First-principles data

PBEsol run on ZrGe2N4 [R3m], substitutional Fe impurity at the Ge site (Fe_Ge) (3-fold site), 1 out of 8 finished: energy of substitution = 1.45 eV
r2SCAN run on AgPdSr2 (110) [P4/mmm], t_film = 7.9 Å finished: avg. NN distance r_NN = 3.176 Å, slab thickness between the outermost nuclei = 5.459 Å, minimum nearest-neighbour distance = 3.030 Å
HSE06 run on Zn3Ta2O8 [C2/c], Cu substituting for Zn (site 2 of 2), 1 in 6 finished: energy of substitution = 2.18 eV
r2SCAN run on ordered Ge0.5Si3Sn0.5C3 [Cm], neutral Li interstitial (Li_i), 42 atoms per supercell finished: largest displacement of a host atom = 0.097 Å
r2SCAN+rVV10 run on InGa3AlN5 [Imm2], neutral Al vacancy, 50-atom cell finished: net magnetic moment of the simulation cell (spin only) = 3 μ_B, highest spin magnetic moment among all atomic sites = 0.598 μ_B
r2SCAN run on ordered Na0.5Li0.5BeP [P-3m1] finished: second-order elastic constant C13 = 11.41 GPa, second-order elastic constant C33 = 61.40 GPa, second-order elastic constant C44 = 24.10 GPa, VRH Poisson's ratio = 0.188, longitudinal wave speed c_L in a polycrystal = 7.678 km s⁻¹, isotropic aggregate V_S = 4.758 km s⁻¹
PBEsol run on ordered Cd0.2Hg0.8Se0.2S0.2Te0.6 [Pm] finished: CdHg4Se2Te3–CdHg4S2Te3 mixing energy (R3m endmembers as reference) = -0.340 meV/atom
HSE12 run on AlPtMg2 (0001) [P63/mmc], t_film = 12.9 Å finished: mean density of states in a window of roughly ±0.2 eV centred on E_F = 0.231 states/eV per atom